DFT results

Task: estimate the DFT-r2SCAN result for Os2Al3Ga (space group C2, #5).
Answer: mean distance from the Os site to its 10 nearest neighbours 2.649 Å